Calculations on Sb2As4Te3 [P-3m1] with r2SCAN+D4 yield an avg. imaginary dielectric constant from band-to-band transitions (800–2500 nm) of 123.6.